Calculated properties

crystal, symmetry, system, functional, result
Ca₄Mg₃Ag, P4/mmm, "(100) slab, outermost layer a half layer of Ca, subsurface Mg₃Ag", r2SCAN, surface energy γ 0.8 J m-2
MgCd₂Se₃, Imm2, "(132) slab, outermost layer MgCd₂Se₃, subsurface MgCd₂Se₃", r2SCAN+rVV10, averaged surface energy E_surf 0.53 J m-2; azimuthally averaged mean surface stress (tensile > 0) 0.2 N/m
α-Sr2V2O7, P-1, "(001) surface, ending in O over SrO3, from the bulk band edges", HSE06, ionization potential 7.5 eV
cadmium telluride (CdTe), -, vacancy–fluorine complex (V_{Cd}–F_{Te}), r2SCAN, (+/-) thermodynamic transition level above the valence band edge 0.03 eV